Computed values

a-HfO2 covered by SbSr was studied in r2SCAN with HSE06 band edges (remark: a learned potential made the glass; doubtful), where its hole Schottky barrier equals 4.377 eV.
W(110) on LiGaO2(010) (β-NaFeO2 structure) was studied in r2SCAN+rVV10 (remark: the interface didn't stay intact; this method failed a lab check: a work of adhesion's change between two substrates), where its work of separation equals 2.19 J/m^2, its work of adhesion (lesser of the work of separation and twice the metal surface energy) equals 2.19 J/m^2 and its equilibrium wetting angle θ_eq equals 116 degrees.